compound & space group & case & functional & remark & result \\
\hline
Fe9Si & R-3m & (10-11) surface & r2SCAN & - & surface energy 2.63 J/m^2 \\
SeO$_{2}$ & Cccm, No. 66 & - & r2SCAN+rVV10 & - & modulus of rigidity (G) 8 GPa; Young's modulus (Y) 21 GPa \\
ordered Ba$_{0.5}$Ca$_{0.5}$B$_{2}$C$_{2}$ & P4/nbm, No. 125 & (001) slab & r2SCAN & may be polar & surface energy 1.54 J/m^2 \\
CrRu3Al2 & P-3m1 & - & r2SCAN & - & average volume per atom 13.2 Å³/atom \\
Ag$_{3}$AlP$_{2}$ & Pm, No. 6 & - & r2SCAN+rVV10 & - & average volume per atom 18.5 Å³/atom \\
Al$_{2}$VO$_{4}$ & Cmcm, No. 63 & - & r2SCAN+U & - & bulk modulus B 214 GPa \\
Rb$_{4}$MgTi$_{4}$Te$_{9}$ & R3m, No. 160 & - & r2SCAN & - & largest atomic magnetic moment 1.00 μB; μ$_{0M}$ 0.00 T; magnitude of the spin polarisation P at the Fermi energy 99 %; ferromagnetic stabilization energy relative to the lowest competing magnetic order -6 meV per magnetic atom \\
YAu3O3 & P21/m & - & r2SCAN & - & E$_{f}$ -1.40 eV per atom \\
AlMo$_{3}$O$_{6}$ & P1, No. 1 & - & r2SCAN & - & net spin moment 0.00 μ_B/atom \\
InCrBr$_{7}$ & P$\bar{1}$, No. 2 & - & r2SCAN+U+rVV10 & - & mass density 4.54 g/cm^3; energy relative to competing phases 15 meV/atom \\
CoRh$_{2}$Se$_{4}$ & Fd$\bar{3}$m, No. 227 & - & HSE06 & - & theoretical bandgap energy 1.19 eV \\
Cs$_{35}$Au$_{36}$ & P$\bar{6}$m2, No. 187 & - & r2SCAN & - & net spin moment 0.00 μ_B/atom \\